First-principles data

[r2SCAN+U+rVV10] Cs2AgFeCl6 in Fm-3m: volume = 26 Å³/atom
[HSE06+D3] hexagonal Li4NbSe2Br3 in No. 187: volume = 18 Å³/atom
[r2SCAN+rVV10] tetragonal Ag2IBr in No. 123: volume = 26 Å³/atom
[r²SCAN] YCo2Ga3 in P6/mmm: volume = 15 Å³/atom